First-principles data

According to transition-state theory on r2SCAN+rVV10 (no better than guessing on published processes), the initial uptake of MoO2Br2 after the inhibitor butanethiol (100 Pa; a full layer wherever it stays) on bare (100) face of TiN vs. amorphous SiO2 with 4.1 OH per nm² (precursor at 10 Pa) (remark: this method missed its lab check on sticking probabilities; first steps on ideal surfaces, not a film's selectivity; one patch of a glass that a learned potential made; the limits are for a further step that takes 1 s or no time; the slab has a lower form; this approach missed its lab check on selectivity; uptake on TiN(100) is rough) has a lower limit of log10 of the uptake rate on TiN(100) over that on SiO2 (250 °C) of -10.4, a lower limit of log10 of the uptake rate on TiN(100) over that on SiO2 (400 °C) of -8.0, a lower limit of log10 of the uptake rate on TiN(100) over that on SiO2 (550 °C) of -7.2, a upper limit of log10 of the uptake rate on TiN(100) over that on SiO2 (250 °C) of -8.0, a upper limit of log10 of the uptake rate on TiN(100) over that on SiO2 (400 °C) of -6.1 and a upper limit of log10 of the uptake rate on TiN(100) over that on SiO2 (550 °C) of -5.6.